Crystal; Case; Method; Remark; Result
thermal ALD of Ni2Si on Ni-terminated δ-Ni2Si(100) (axes b < a < c) from NiCl2, then SiH4, then H2; doses: 10 Pa for 2 s then 100 Pa for 10 s then 100 Pa for 10 s, with 5 s purges; a mean-field microkinetic model on rev-vdW-DF2 (worse than guessing on published processes); "this model missed its lab check; growth from the precursor alone may be false; some by-products' volatility is assumed; saturation is unsure, as dense layers rebuild the surface; by-products leave only because the model's crowding weakens their binding; self-limited growth, off the film's composition; the amount may depend on the film's assumed reach; growth may be false, as a reactant would probably just condense"; "net growth per cycle (GPC) of Ni at 100 °C 16 atoms/nm²; net growth per cycle (GPC) of Si at 100 °C 31 atoms/nm²"
NiSi2 thermal ALD with alternating NiCl2 and SiH3Cl pulses, NiCl2 first, on Si-terminated NiSi2(111); doses: 10 Pa for 2 s then 100 Pa for 10 s, with 5 s purges; a mean-field microkinetic model on RPBE//rev-vdW-DF2 (worse than guessing on published processes); "this model missed its lab check; growth from the precursor alone may be false; some by-products' volatility is assumed; saturation is unsure, as dense layers rebuild the surface; no growth of NiSi2; that may be false, as this functional puts deposition too far uphill; not yet steady"; "net growth per cycle (GPC) of Ni at 200 °C 0.00 atoms/nm²; net growth per cycle (GPC) of Si at 200 °C 0.00 atoms/nm²; net growth per cycle (GPC) of Ni at 300 °C 0.00 atoms/nm²; net growth per cycle (GPC) of Si at 300 °C 0.00 atoms/nm²"
thermal ALD of NiSi on Ni/Si-terminated NiSi(111) using Ni(CH2CHCH2)2 and then Si2H6; doses: 10 Pa for 2 s then 100 Pa for 10 s, with 5 s purges; a mean-field microkinetic model on r2SCAN+rVV10//rev-vdW-DF2 (worse than guessing on published processes); "this model missed its lab check; growth from the precursor alone may be false; the model has no sink for the precursor's carbon, so any that stays limits growth; no growth of NiSi, with solid C favoured; that may be false, as this functional puts deposition too far uphill; not yet steady"; "net growth per cycle (GPC) of Ni at 200 °C 0.030 atoms/nm²; net growth per cycle (GPC) of Si at 200 °C 0.044 atoms/nm²"